Simulation summary

We ran GW (G0W0@HSE06) on B6P5As (Cm, No. 8) (sheared by +2.25% between the [001] and [010] axes) and found that its calculated smallest direct gap is 2.252 eV.

We ran MACE-MPA-0 (machine-learned potential) on Co2Pd6Ni (Fmmm, No. 69) (+0.75% biaxial strain parallel to (001)) and found that its energy relative to the unstrained cell is 0.965 meV/atom and its mean in-plane stress, positive in tension is 1.434 GPa.

When Hf5C4O (R-3m, No. 166) is calculated with r2SCAN+D3(BJ), the volume is 12.3 Å³/atom.

When Rb2NaHoF6 (I4/m, No. 87) is calculated with CAM-B3LYP, the largest spin moment on one atom is 3.927 μB.

We ran r2SCAN on AuRhS2 (P2/c, No. 13) and found that its transverse speed of sound in a polycrystal is 2.193 km/s and its elastic Debye temperature is 277.5 K.

When AgAlSTe (Cc, No. 9) (P1 chemical order, 67% hetero-pairs) is calculated with HSE06@PBE, the calculated band gap is 2.35 eV.

When In4Al2NAs5 (P3m1, No. 156) is calculated with PBEsol, the bulk modulus is 66 GPa.

We ran r2SCAN+D3(BJ) on Ti2S3Te (P3m1, No. 156) and found that its volume is 21.0 Å³/atom.

We ran PBEsol on Tl2FeSe2 (Ibam, No. 72) (keeping the K2FeSe2 lattice) and found that its calculated band gap is 0.00 eV.

We ran PBEsol on AlGaTe2 (P4/nmm, No. 129) and found that its volume is 24.3 Å³/atom.

When Ba2Cu2Cd2Te5 (P1, No. 1) is calculated with PBEsol, the mean electron effective mass is 0.36 m_e.

We ran r2SCAN on Sc3Pt2Ga (Immm) (-1% biaxial strain in the (010) plane) and found that its density of states within about 0.2 eV of the Fermi level is 0.502 states/eV per atom, its energy relative to the unstrained cell is 2.140 meV/atom and its mean in-plane stress, positive in tension is -1.539 GPa.

When Ba2AuSe2Br (R-3m) is calculated with LDA, the calculated smallest direct gap is 2.357 eV.

We ran LDA on C4H8N2O4 (C2/m, No. 12) (sheared by +2.4% between the [100] and [010] axes) (remark: doubtful) and found that its hole mass (harmonic mean over directions) is 5.686 m_e.

When C14H14I2N2OZn (P-1, No. 2) is calculated with HSE06+D3, the calculated band gap is 2.90 eV.

We ran MACE-MPA-0 (machine-learned potential) on BaCrS2 (P4/nmm) (-1.5% biaxial strain in the (001) plane) and found that its energy relative to the unstrained cell is 4.472 meV/atom and its mean in-plane stress, positive in tension is -1.991 GPa.